r2SCAN run on Cu (space group Fm-3m), ordered alloy with Cd on 1 of 16 Cu sites, neutral Cu15Cd cell of symmetry Im-3m, in tension along [110], other stresses relaxed finished: d(Cu–Cu) (most elongated Cu–Cu bond, tensile strain ε = 10%) = 2.837 Å